Computed values

1. NaAlSi (P4/nmm): r²SCAN K0 44 GPa
2. Ge4InLa2Pd3 (P-4m2): r²SCAN K0 103 GPa
3. MnO4Ru (I4_1md): r2SCAN+U K0 201 GPa
4. AgF5Fe (C2/c): r2SCAN+U K0 30 GPa
5. CaZnSiO4·H2O (Cc): r²SCAN K0 97 GPa
6. Hf2MgZn6 (P6/mmm): r²SCAN K0 102 GPa
7. WMoTeSe3 (P3m1): r2SCAN+rVV10 K0 48 GPa
8. AlC2InZr4 (P-6m2): r²SCAN K0 129 GPa
9. Cu3O14V4Zn (P1): r²SCAN K0 72 GPa
10. MoO2Rb2S2 (C2/c): r2SCAN+rVV10 K0 20 GPa
11. LaCrSeO6 (P-31c): r2SCAN+U K0 156 GPa
12. BaFSbSe2 (P-1): r2SCAN+rVV10 K0 27 GPa
13. CCoPdSc2 (P4/mmm): r²SCAN K0 137 GPa
14. Hf6GaP2 (P-62m): r²SCAN K0 147 GPa
15. Ce(SeO3)2 (P21/c): r²SCAN K0 44 GPa
16. Ni5VZn2 (I4/mmm): r²SCAN K0 199 GPa
17. Mo2(PO4)(P2O7) (C2): r2SCAN+U K0 80 GPa
18. As2CaMn2 (P-3m1): r²SCAN K0 59 GPa
19. AlLaO4Sr (I4mm): r²SCAN K0 161 GPa
20. PdRh2Sc3 (P4/mmm): r²SCAN K0 139 GPa
21. B2Ca3IrNi6 (R-3m): r²SCAN K0 128 GPa
22. Ge4Pt (P4/nbm): r²SCAN K0 87 GPa
23. Mg2NiSc2 (I4/mmm): r²SCAN K0 60 GPa
24. Co4Sn6Zr (I-42m): r²SCAN K0 118 GPa
25. In4MgPd2Sr (Amm2): r²SCAN K0 67 GPa
26. InPd2SiSr (P4/nmm): r²SCAN K0 91 GPa
27. La4Mn3RuSi4 (P-4m2): r²SCAN K0 60 GPa
28. C7H8N6O2S (P-1): r2SCAN+rVV10 K0 17 GPa
29. GeSb4Te4 (P-3m1): r2SCAN+rVV10 K0 37 GPa
30. O12P3Ti2Zn (R-3c): r2SCAN+U K0 145 GPa
31. VMnB (P-62m): r²SCAN K0 303 GPa
32. AlPd6Zr (P4/mmm): r²SCAN K0 183 GPa